First-principles data

## amorphous InGaZnO4, Ga atom (bonded to 4 O; 3.63 Å from the defect) at an O vacancy (charge 0; the missing O was bonded to 1 In and 3 Zn; nearest metals Zn at 1.6 Å, In at 1.7 Å, Zn at 1.8 Å, Zn at 2.8 Å and Zn at 3.3 Å)
r2SCAN results
remark: such values missed their lab check; a learned potential made the glass; includes a lasting rearrangement of the glass
⁷¹Ga quadrupolar coupling constant C_Q: 13.6 MHz
asymmetry parameter η of the electric field gradient tensor: 0.54